{"formula": "C diffusion along the Σ9 (221)[1-10] symmetric tilt grain boundary in fcc Rh", "xc": "DFT (r2SCAN)", "remark": "this method missed its lab check", "energy of the substitutional C above the most stable state of C there [eV]": 1.27, "energy of the interstitial C above the most stable state of C there [eV]": 0.00}